hcp Au, (0001) slab, film 12.0 angstroms in thickness; rSCAN; computed electronic band gap: 0.00 eV; vs measured: bulk Au (Fm-3m): band gap = 0 eV (a metal, no gap)